Computed values

bare W(110), Ru atom (bonded to 8 C, and to W of the surface) of intact adsorbed RuCpEt(CO)2, coverage 0.88 per nm² by r2SCAN ΔSCF on r2SCAN+rVV10 geometries (remark: its lab check passed, but had no case like this; its calibration, in a metal, may not carry over; less sure for a transition metal in a compound) → core-level Ru 3d5/2 binding energy (from the Fermi level, calibrated to one measured line) 280.60 eV
a-InGaZnO (In:Ga:Zn = 2:1:3), O atom (bonded to 2 In and 2 Zn; 2.62 Å from the defect) at interstitial H (charge +1; as a hydroxyl; nearest metals In at 2.6 Å, Ga at 2.6 Å, In at 2.7 Å, In at 3.1 Å and In at 3.2 Å) by r²SCAN (remark: not checked against measurements; a learned potential made the glass; includes a lasting rearrangement of the glass; without the cell's charged background, about 0.2 eV higher per unit of positive charge; with the core hole its sign may differ) → initial-state O 1s binding-energy shift (relative to its element's mean in the defect-free film) 0.08 eV, initial-state O 1s binding-energy shift (relative to the same atom without the defect) -0.15 eV
gaseous PtCl2(tmeda), name: dichloro(tetramethylethylenediamine)platinum by G0W0@ωB97X-D3(BJ)//ωB97X-D3(BJ) (remark: not checked against measurements) → binding energy of occupied level 19 (counted from the highest, with levels of like energy grouped) 17.9 eV, binding energy of occupied level 20 (counted from the highest, with levels of like energy grouped) 20.3 eV, binding energy of occupied level 21 (counted from the highest, with levels of like energy grouped) 21.4 eV, binding energy of occupied level 22 (counted from the highest, with levels of like energy grouped) 22.5 eV, binding energy of occupied level 23 (counted from the highest, with levels of like energy grouped) 22.5 eV, binding energy of occupied level 24 (counted from the highest, with levels of like energy grouped) 22.8 eV
bare Ni(111), ordered monolayer of the amine C10H6F17N (R-NH2 → RNH2*, R = 1H,1H,2H,2H-perfluorodecyl), 2.75 molecules per nm², 1 per cell by r2SCAN+rVV10 on rev-vdW-DF2 geometries (remark: not checked against measurements; uncertain by about 0.2 μB) → change in the ferromagnetic slab's spin moment on coating -0.2 μB per molecule
Cu in Fm-3m, no. 225, antimony atoms randomly occupying copper lattice sites, 2.9 per 100 lattice sites, atoms at rest, averaged over directions by PBEsol + Kubo-Greenwood → residual resistivity 11.0 μΩ cm, residual resistivity per defect concentration 3.8 μΩ cm per % of sites
H interstitial near the interfaces of a HfO2/SiO2/Si(001) gate stack, 1.3 Å into the amorphous SiO2 from interface 1, the upper (001) face of Si against SiO2, bonded to 1 Si at charge +1, bonded to 1 Si at charge -1 by HSE (remark: one site in one model; a metastable level; its rebonding leaves an atom further out short of a bond; this method missed its lab check) → transition level above valence band of Si (0/-1) 0.09 eV, transition level below conduction band of Si (0/-1) 1.03 eV, transition level above valence band of amorphous SiO2 (0/-1) 3.96 eV, transition level below conduction band of amorphous SiO2 (0/-1) 3.52 eV, transition level above valence band of amorphous HfO2 (0/-1) 3.29 eV, transition level below conduction band of amorphous HfO2 (0/-1) 2.27 eV
Pt(111)/wz-AlN(0001)/Pt(111) heterostructure under short-circuit conditions, 8 cation planes thick, fcc Pt strained to fit the film, abrupt single-domain model, with 1 N added for each outermost cation at its top interface, polarized away from the top interface, planes counted from the interface that the polarization points away from by r2SCAN+rVV10 (remark: not checked against measurements; an electrode reconstructed) → out-of-plane polar cation-anion offset in cation plane 7 0.58 Å, out-of-plane polar cation-anion offset in cation plane 8 0.62 Å
gaseous GeH(OH)2, name: hydridodihydroxogermanium by binary-encounter-Bethe (BEB) theory on G0W0 levels//ωB97X-D3(BJ) (remark: this method missed its lab check) → peak total electron-impact ionization cross section 7.79 Å²